Simulation summary

WC predicts that the (11-20) facet of CaHgI2 (calcium mercury iodide) (No. 166) (11.0 Å film) has a specific surface energy of 0.27 J/m^2.
r²SCAN gives the (100) facet of ordered SnAs0.8P0.2 (No. 139) (8.0 Å film) a specific surface energy of 0.48 J/m^2.
SevenNet-l3i5 (machine-learned potential) gives TlHfS2F (No. 11) a minimum optical phonon frequency ω_min at the Γ point (imaginary modes negative) of 25.19 1/cm.
EAM (force field) predicts that the (100) facet of Co-Pt-Ni compound Co4PtNi8 (No. 12) (7.8 Å film) has a specific surface energy of 2.29 J/m^2.